{"formula": "cubic YB6(111)/monoclinic CaGa4O7(110) interface", "xc": "r2SCAN+rVV10", "remark": "this method failed a lab check: work of separation", "separation work [J m⁻²]": 1.59}
{"formula": "P6422 TaSi2(0001) on P63/mmc MoS2(0001)", "xc": "r2SCAN+rVV10", "shortest interatomic distance across the interface [angstrom]": 2.55, "interface dipole [eV]": -0.564}
{"formula": "cubic ScPt3(110)/tetragonal Pb2ZrTiO6(100) [perovskite (110)] interface, fit 3", "xc": "r2SCAN+rVV10", "shortest interatomic distance across the interface [angstrom]": 2.06}
{"formula": "Fm-3m HfN(100) on Cmcm CaSO4(010)", "xc": "r2SCAN+rVV10", "remark": "this method failed a lab check: work of separation", "separation work [J m⁻²]": 0.799}
{"formula": "L12 ThRh3(100)/P-AuBr(001) interface", "xc": "r2SCAN+rVV10", "remark": "this method failed a lab check: work of separation", "separation work [J m⁻²]": 1.13}
{"formula": "I4/mmm In(101) on Pm-3m RuAl(110), fit 3", "xc": "r2SCAN+rVV10", "separation work [J m⁻²]": 2.65, "shortest interatomic distance across the interface [angstrom]": 2.70, "work function of In minus that of RuAl [eV]": -0.920}
{"formula": "Zn0.6875Mg0.3125O/ZnO, (10−10) orientation, at the in-plane lattice constant of ZnO", "xc": "HSE06 + spin-orbit coupling", "remark": "this method failed a lab check: barrier for holes", "valence band offset Ev(Mg0.3125Zn0.6875O) − Ev(ZnO) [eV]": -0.252}
{"formula": "ZrO2(−111) (baddeleyite type) with a Zn(0001) overlayer", "xc": "r2SCAN+rVV10", "equilibrium interfacial distance d0 [angstrom]": 2.26}
{"formula": "wurtsalt ZnZrN2", "case": "gap: G0W0", "xc": "the Bethe-Salpeter equation (on r2SCAN's bands)", "Bethe-Salpeter binding energy Eb of the first singlet exciton [eV]": 0.174, "energy offset ΔE of the lowest optically bright exciton from the lowest singlet state [meV]": 15, "energy of the first non-dark singlet exciton relative to the lowest singlet [meV]": 15, "total oscillator strength of the first bright excitonic transition [per nm³]": 1.98, "oscillator strength f of the lowest-energy bright exciton, maximized over light polarization [per nm³]": 3.0, "exciton singlet–triplet splitting [meV]": 22.4}
{"formula": "tetragonal KGa3(112)/cubic Ge(100) interface", "xc": "r2SCAN+rVV10", "separation work [J m⁻²]": 1.59, "shortest interatomic distance across the interface [angstrom]": 2.49, "interface dipole [eV]": -0.914}
{"formula": "ScOBr/CdI2 van der Waals heterostructure", "xc": "r2SCAN+rVV10", "interfacial binding energy (Eb) [meV/Å^2]": 8.85, "interlayer distance d [angstrom]": 3.67, "interface dipole [eV]": -0.00273}
{"formula": "a-ZrO2 with an Os3Sn overlayer", "xc": "r²SCAN", "remark": "a learned potential made the glass", "work function of the separated electrode [eV]": 4.55, "work of separation W_sep without relaxation [J m⁻²]": 0.520}